With r2SCAN meta-GGA, we obtain for Ni6CuAl [P4/mmm] a ρ_calc of 8.49 g/cm^3, a ΔE vs. competing phases of 38 meV/atom, a cohesive energy (E_coh) of 4.58 eV per atom and a N(EF) of 0.67 per eV per atom.

Calculations on Nb8Mo7AsO32 [Fmm2] with r2SCAN+U yield a ρ_calc of 5.72 g/cm^3 and a ΔE vs. competing phases of 28 meV/atom.

Calculations on CoIn4 [No. 123] (nonmagnetic calculation) with r2SCAN meta-GGA yield a ρ_calc of 7.54 g/cm^3, a cohesive energy (E_coh) of 2.80 eV per atom and a N(EF) of 0.648 per eV per atom.

With r2SCAN+rVV10, we obtain for Mg2ZnO3 [No. 36] a ρ_calc of 3.82 g/cm^3, a ΔE vs. competing phases of 86 meV/atom and a cohesive energy (E_coh) of 4.80 eV per atom.